Computed values

* Hf₂NbTe₆, neutral tellurium vacancy defect (next to 3 Hf) in a sheet, simulation box of 27 atoms: HISS vacuum work function 4.9 eV
* Zr2Ni2InSb in I-42d: GGA-PBEsol mh* (harmonic average over directions) 0.572 m_e
* GaAs in P42/mnm, (100) surface, 17.3 Å film: GGA-PBEsol specific surface energy 0.4 J m-2; vs lab value: GaAs (F-43m): surface energy 0.76 J/m² ((110) face, fracture surface energy)
* Pd₈Au₃ in C2/m, monoclinic: MACE-MPA-0 (machine-learned potential) Hill shear modulus 45.04 GPa, isotropic Young's modulus in the Voigt–Reuss–Hill (VRH) scheme 122.5 GPa, Poisson's ratio (Hill) 0.359, speed of sound (longitudinal, polycrystalline) 3.911 km s⁻¹, transverse sound velocity vt of the polycrystalline aggregate 1.832 km s⁻¹, Debye temperature derived from elastic moduli 242.5 K
* FeIr₂Pt in I4̄m2, tetragonal, (100) surface plane, 5.7 Å thick: BLYP total magnetic moment per atom 0.9 μB per atom
* Ti2Pd5 in P-1, neutral Ti vacancy, 28-atom cell: r²SCAN average DOS within approximately ±0.4 eV of the Fermi level 0.677 states/eV per atom
* Au₂ZnAl₂ in Pmmn, orthorhombic, (010) surface plane, 6.5 Å thick: GGA-PBEsol vacuum work function 4.6 eV
* cotunnite HfO₂ in Pnma, orthorhombic, strontium-for-hafnium substitution, 1/16 substitution: DFT-LDA net μ_spin per cell 0.003 μ_B, maximum site-projected spin moment 0.000 μ_B
* Ti₁₅AgC₁₆ in Im3̄m, cubic: HSEsol average DOS within approximately ±0.4 eV of the Fermi level 0.138 states/eV per atom
* Cd₂Zn₆S₅Se₃ in P3m1, trigonal, neutral selenium-on-sulfur antisite (site 2 of 5), simulation box of 48 atoms: HSE theoretical max. energy gap near EF 1.867 eV, theoretical E_gap (HOMO-LUMO) 1.867 eV
* ZrAgZn₂ in Fm3̄m, cubic, (110) surface plane, 9.0 Å thick: r²SCAN vacuum work function 4.3 eV
* Ba₂Bi₂S₅ in C2/m, monoclinic, (100) surface plane, 11.8 Å thick: HSE specific surface energy 0.2 J m-2
* Ni₂AgIn₂, (112̄0) thin film, approximately 9 Å thick, with Au on the outermost Ag sites: r²SCAN vacuum work function 4.5 eV
* Nb in Fd3̄m, cubic: r²SCAN average DOS within approximately ±0.4 eV of the Fermi level 1.006 states/eV per atom
* Ca₂AuO₂Br in R3̄m, rhombohedral, (112̄0) surface plane, 7.5 Å thick: r²SCAN ionisation energy 4.4 eV
* Ag₂PbBr₄ in C2/m, monoclinic: MACE-MPA-0 (machine-learned potential) (remark: without LO-TO splitting) highest Γ-point phonon frequency 152 cm-1
* MoReSe₄ in Pmmn, orthorhombic, free-standing 2D crystal, 1 monolayer: r2SCAN+SOC average DOS within approximately ±0.2 eV of the Fermi level 0.459 states/eV per atom
* La2CoSi2 in C2/m: PET-OMat-S (machine-learned potential) Debye temperature derived from elastic moduli 274.2 K
* GdCuOSe in P4/nmm, tetragonal, (100) surface plane, 7.8 Å thick: r²SCAN total magnetic moment per atom 1.8 μB per atom
* Hf₂Zn₃Ga in Fmmm, orthorhombic, aluminum-for-zinc substitution (site 2 of 2), 1/18 substitution: DFT-LDA (remark: doubtful: it includes the strain energy of another functional's geometry) energy of substitution -0.3 eV
* Hf₃TaSe₈, neutral tantalum-on-hafnium antisite (site 2 of 2) in a sheet, simulation box of 36 atoms: r²SCAN thickness d from the bottommost to the topmost atom 3.289 Å, mean radial shift ⟨Δr⟩ of the defect's first neighbours (negative if inward) -0.059 Å, largest atomic shift in the host crystal 0.301 Å
* ZnCdHgS₃ in Cc, monoclinic: HSE E_f -0.7 eV per atom
* WNi₃Zn₂ in P4/mmm, tetragonal, (101) surface plane, 12.9 Å thick: GGA-PBEsol specific surface energy 2.5 J m-2
* Cu2CoGeO5 in C2/m: GGA-PBEsol (remark: doubtful) E_f -0.9 eV per atom